Simulation summary

Task: estimate the HSE06 ΔSCF on r2SCAN+rVV10 geometries result for a Hf atom (in C9H24HfN3; bonded to 3 N, and to 3 O of the surface) of the adsorbed product of the step Hf(NEtMe)4 → Hf(NEtMe)3* + NEtMe* on bare monoclinic HfO2(-111) (coverage 0.76 per nm²) (remark: not checked against measurements; the product may have lower forms; less sure for a transition metal in a compound).
Answer: shift in Hf 4f7/2 binding energy from that of Hf with 4 N nearest neighbours in Hf(NEtMe)4 vapour 1.04 eV